formula  symmetry  system  functional  magnetic moment [Bohr magnetons per atom]
H4CuO2Cl2  Pmna  at 7.5 GPa  TASK  0.11